adsorbed CNC(CH₃)NCO on Ir(111); r2SCAN+rVV10//rev-vdW-DF2 (remark: the same calculation in rev-vdW-DF2 missed its lab check); E_f (vs. CH₄(g), NH₃(g), H₂O(g), H₂(g)): 5.46 eV
HfO₂, primary O recoil, monoclinic baddeleyite structure, axes a < b < c, β = 99°, bonded to 4 Hf, 192-atom cell at 0 K, kicked about 3° off the line of one of its bonds, towards that neighbour, 3° from pointing at a bonded neighbour, 53° from the c axis, on a line that passes 0.1 Å from the Hf atom 2.1 Å ahead, one trajectory after a recoil of 35.7 eV; r²SCAN (remark: not checked against measurements; the pseudopotentials are a few % off in the closest collision); excess potential energy ΔE_pot over the pristine lattice at the trajectory's highest-energy snapshot: 32.70 eV
Cl atom transfer from adsorbed SiBr₃Cl to the Si-terminated TaSi₂(101̄2) surface, leaving SiBr₃*; rev-vdW-DF2 (remark: this method missed its lab check; only an estimate, as no saddle converged); forward activation barrier from the adsorbed reactant: 0.65 eV; TS energy vs. gas-phase reactant: 0.14 eV
splitting of the Ge–H bond in GeH(GeH₃)₂–H (a cluster mimicking Ge) by molecular water under aqueous conditions, 2 further explicit waters, in pure water, direct path with no adduct; r2SCAN-D4/SMD//B3LYP-D4 (remark: this method missed its lab check); Gibbs free energy of the reactant complex relative to the separated reactants at 25 °C: 19.3 kJ mol⁻¹; ΔG‡ vs. separated reactants (Ge–O formation, Ge–H cleavage, H transfer, 25 °C): 203.9 kJ mol⁻¹; free energy of the product complex with respect to the isolated reactants at 25 °C: 24.8 kJ mol⁻¹
K (space group Fm-3m), r2SCAN structure; PBEsol; average Fermi velocity: 7.88 ×10⁵ m/s
unsupported 8-cation-layer slab model of the (101̄0) surface of α-Al₂O₃ (corundum, R3̄c), indexed on a 4.8 × 4.8 × 13.0 Å cell, 2×1 cell, bare, doped with 2 Mg for Al and 1 O vacancy per 123 Å² cell, dopants in the middle layers; r2SCAN+rVV10 (remark: not checked against measurements); mean effective coordination number (ECoN) of Mg: 5.25; average Mg bond length: 2.053 Å; average Bader charge of Mg: 1.69 e; shortest Mg–Mg distance: 4.74 Å; shortest Mg–vacancy distance d(Mg–V_O): 1.88 Å; mean per-bond change in bond vector at large distances from the dopants: 0.07 Å
CH₃C* → CH₂C* + H* on Si-terminated TiSi(210) (b < c < a); RPBE//rev-vdW-DF2; forward activation barrier from the adsorbed reactant: 0.65 eV
gas-phase abstraction pathway from Ta(CH₃)₃Cl₂ + SiH₃ to Ta(CH₃)₃Cl + SiH₃Cl; PBE0-D3(BJ)//ωB97X-D3(BJ) (remark: the same calculation in ωB97M-V missed its lab check on activation energies; part of the path wasn't followed, so the barrier may be higher; strong spin-orbit coupling is left out); transition-state enthalpy at 298 K (relative to the separated reactants, doublet path): -16.4 kJ/mol
hexagonal La₂O₃, fluorine interstitial, with the pure elements as reservoirs; r2SCAN with HSE06 band edges (remark: a lower state may be missing; not checked against measurements); formation energy for EF in the middle of the band gap: -3.45 eV; most stable charge state with the Fermi level at midgap: -1 e
HfZrO₄ (space group Pc, no. 7), oxygen vacancy, polar orthorhombic phase, Hf and Zr in alternate (001) planes, charge -1, spin 1/2, on the O site with 2 Hf and 2 Zr at a mean 2.19 Å, about C1 symmetry, nucleus: Hf with 6 O at 2.05 to 2.21 Å, 3.26 Å from the atom with the most spin; HSE06 (remark: hardly checked against measurements for such a metal; the isotropic part lacks core polarization); ¹⁷⁷Hf HFC principal value Aii (lowest in magnitude): -2.05 MHz; intermediate-magnitude principal value of the ¹⁷⁷Hf hyperfine tensor: -10.6 MHz; largest-magnitude principal value of the ¹⁷⁷Hf hyperfine tensor: -15.9 MHz
interface model 2 of SiO₂ on Si(111), Si dangling bond (backed by three Si, a centre of the Pb family) near the interface, 1.6 Å into the Si from interface 1; HSE06 (remark: one site in one model; this method failed its lab check); defect level for the vertical transition from charge 0 to -1, measured from the silicon valence band edge: 1.31 eV; E_relax after vertical transition (0 → -1): 0.38 eV; defect level for the vertical transition from charge -1 to 0, measured from the silicon valence band edge: 0.43 eV; E_relax after vertical transition (-1 → 0): 0.50 eV; configuration-coordinate difference ΔQ between the 0 and -1 charge states: 3.1 amu^½ Å
reaction MoCp(CO)2(NO)* → Mo(cyclo[CCHCHCHCH])(CO)2(NO)* + H* on Mo(110) precovered with 1.1 (Cp) per nm², 1.75 nm² cell; optB88-vdW//rev-vdW-DF2 (remark: the same calculation in rev-vdW-DF2 missed its lab check on clean surfaces' barriers; the barrier may be too high, as the path starts above the reactants' lowest state); TS energy vs. gas-phase reactant: -3.82 eV
gas-phase ion-pair formation e⁻ + GeCl2(NMe2)2 → GeCl2(NMe2)⁻ + NMe2⁺ + e⁻; PBE0-D3(BJ)//ωB97X-D3(BJ) (remark: not checked against measurements; a ground state's spin is unsure; the ion is taken intact, though it has a lower isomer); thermodynamic energy threshold E_thr at 0 K: 8.60 eV
*Ru(PF₃)₄ → *Ru(PF₃)₃ + *PF₃ on the Al-terminated (100) facet of RuAl; r2SCAN+rVV10//rev-vdW-DF2 (remark: this method puts whole depositions too far uphill; an adsorbate has partly split); surface reaction energy ΔE, each adsorbate in its own cell: -1.96 eV
Mo_i in amorphous ZrB₂, relaxed from the largest voids, mean over sites; RPBE on r2SCAN geometries (remark: the same calculation in r2SCAN missed its lab check; a learned potential made the glass; some hops end in hardly any well; single hops understate the barrier to diffusion); minimum migration energy for one hop: 2.58 eV; formation energy of the saddle-point configuration of the lowest-barrier hop, with μ_Mo = E(bulk Mo): 2.82 eV
a-InGaZnO₄ obtained at a quenching rate of 3 K ps⁻¹, H atom (of a hydroxyl; nearest O at 0.987 and 1.77 Å; its O has Ga at 2.00 Å (which has 5 O), In at 2.17 Å (6 O)) at interstitial H (charge -1; as a hydroxyl; nearest metals Ga at 2.4 Å, In at 2.5 Å, In at 2.8 Å, In at 3.2 Å and Zn at 3.3 Å); r²SCAN (remark: such values missed their lab check, which had only other elements; a learned potential made the glass; it may ionize in a larger cell; metals trap two of the electrons, and in HSE06 such forms are almost never as stable as charge +1; includes a lasting rearrangement of the glass); ²H C_Q: 0.225 MHz; ηQ: 0.11